{"compound": "GeBi2Po2Te2", "space_group": "R-3m", "method": "r2SCAN with spin-orbit coupling", "inversion energy by r2SCAN (negative if inverted) [eV]": -0.25}
{"compound": "Y2PtSe4", "space_group": "P21/m", "method": "r2SCAN+rVV10", "volume [Å³ per atom]": 24.2}
{"compound": "BaZn3O4", "space_group": "P21", "method": "r²SCAN", "density [g/cm³]": 5.89, "energy above competing phases [meV/atom]": 25, "cohesive energy [eV/atom]": 4.15}
{"compound": "Ni5CuSbSe2(001) surface", "space_group": "I-4m2", "system": "no spin", "method": "r²SCAN", "surface energy [J/m²]": 0.21}
{"compound": "La3Hf4N3", "space_group": "P1", "method": "r²SCAN", "density [g/cm³]": 9.60, "energy above competing phases [meV/atom]": 46, "cohesive energy [eV/atom]": 6.30, "states at Fermi level [per eV per atom]": 0.45}
{"compound": "S", "space_group": "Pnnm", "system": "(100) surface", "method": "r2SCAN+rVV10", "surface energy [J/m²]": 0.13}
{"compound": "Cr4Pd(001) surface", "space_group": "I4/mmm", "method": "r2SCAN+rVV10", "surface energy [J/m²]": 2.10}
{"compound": "CoGaNbS5", "space_group": "P21/m", "method": "r2SCAN+rVV10", "net moment [μB per atom]": 0.00}